DFT results

DD-PBE0 on HSE06 geometries predicts that C on Si's site next to interstitial C in diamond cubic Si (space group Fd-3m) (charge 0, spin 1, about D2d symmetry, nucleus: Si with 4 Si at 2.35 Å, 5.49 Å from the atom with the most spin, mean of 8 alike) has a net spin on the atom (in its Voronoi cell) of 0.013 electrons.